Simulation summary

When Se substituting for S in PtSbS (P213) (1 in 8) is calculated with BEEF-vdW, the density of electronic states g(E) within roughly 0.4 eV on either side of the Fermi level is 0.431 states/eV per atom.
We ran r2SCAN+SOC on Zr₂Si (I4/mmm) and found that its formation energy is -0.74 eV/atom. Experimentally, Zr2Si (CuAl2 type, I4/mcm) has a formation enthalpy of -50 kcal/mol (298 K).